{"compound": "BeCdP4Sn2(100) slab", "space_group": "I-4", "method": "the study of adsorption in HSE06+D4 (starting from r2SCAN's structures)", "O adsorption energy (HSE06+D4) [eV]": -0.94, "S adsorption energy (HSE06+D4) [eV]": -0.99, "E_ads(O) − E_ads(S) (HSE06+D4) [eV]": 0.043}